Compound & Space group & Case & Functional & Result \\
\hline
PbBrCl & P21/m & temperature: 300 & self-consistent phonons (a learned potential corrected by r2SCAN, on DFT's structure as the potential relaxed it when warm) & onset temperature of phonon stability (SCPH, ML potential corrected to r²SCAN) 0.0 K \\
orthorhombic Cs2Te2 & Cmmm, #65 & temperature: 300 & self-consistent phonons (a learned potential corrected by r2SCAN+rVV10, on DFT's structure as the potential relaxed it when warm) & onset temperature of phonon stability (SCPH, ML potential corrected to r²SCAN) 0.0 K; degree of anharmonicity σ at room temperature from SCPH with a machine-learned potential corrected to r2SCAN, neglecting zero-point vibrations 0.28 \\